First-principles data

* YScPd2 [Fm-3m], (111) face: PBE surface energy 1.20 J/m²
* SrNi2As2 [I4/mmm], (101) face, nonmagnetic calculation: r2SCAN surface energy 0.79 J/m²
* TaReO6 [R-3], (11-20) face: r2SCAN+rVV10 surface energy 1.18 J/m²
* La2OsSiAs [C2/m], (20-1) face: r2SCAN surface energy 0.78 J/m²
* Y3PbC [Pm-3m], (100) surface: r2SCAN+rVV10 surface energy 1.16 J/m²
* RaPdTl [C2/m], (10-1) face: r2SCAN surface energy 0.35 J/m²
* BaAgP [P63/mmc], (10-13) face: PBE surface energy 0.61 J/m²
* RuAsTe [P21/c], (010) face: r2SCAN+rVV10 surface energy 1.37 J/m²